Computed values

| Compound | Space group | Case | Functional | Remark | ε<sub>s</sub> | experimental value |
|---|---|---|---|---|---|---|
| wurtzite boron arsenide | - | - | PBEsol | - | 9.8 | - |
| 2H-silicon carbide | - | under uniaxial strain of -2.25% in the [11-20] direction | PBEsol | - | 10.6 | unstrained SiC (cubic): static permittivity 9.72 (298 K, from infrared) |
| fluorite-type barium chloride | - | - | PBE | - | 8.2 | BaCl2 (Pnma): static permittivity 11.4 (293 K, anhydrous) |
| half-Heusler ZrPtGe | - | at the lattice parameters of TiPtGe | PBE | - | 19.1 | - |
| double perovskite Na<sub>2</sub>LiAlH<sub>6</sub> | - | under uniaxial strain of -2% in the [110] direction | PBEsol | - | 11.6 | - |
| beta-NaFeO2-type zinc germanium nitride | - | - | PBE | - | 11.1 | - |
| B1 cesium bromide | - | - | PBEsol | - | 5.7 | CsBr (CsCl type, Pm-3m): static permittivity 6.51 |
| TiO2 | Fd-3m | +2.25% biaxial strain in the (001) plane | LDA | - | 7.0 | unstrained TiO2 (phase not stated): static permittivity 85 (at 10 GHz) |
| cesium silver yttrium chloride (Cs<sub>2</sub>AgYCl<sub>6</sub>) | Fm-3m | - | PBE | - | 12.4 | - |
| polar orthorhombic hafnia | Pca2<sub>1</sub> | under uniaxial strain of -1.6% in the [010] direction | PBEsol | - | 21.0 | HfO2 (orthorhombic ferroelectric, Pca21): static permittivity 30 (approximate value, polycrystalline film) |
| strontium magnesium phosphide (SrMg<sub>2</sub>P<sub>2</sub>) | P-3m1 | - | PBE | - | 14.5 | - |
| WMo3S8 | Pmm2 | - | PBE+D3(BJ) | - | 12.6 | - |
| fergusonite yttrium niobate | - | - | PBEsol | - | 20.6 | - |
| PbFCl-type PbFBr | - | at the lattice parameters of PbFCl | PBE | - | 30.0 | - |
| indium aluminum arsenide (InAlAs<sub>2</sub>) | Pmn2<sub>1</sub> | at the lattice parameters of GaAlAs<sub>2</sub> | PBE | doubtful | 12.8 | - |
| Al<sub>2</sub>AsSb | P3m1 | - | r2SCAN | doubtful | 11.1 | - |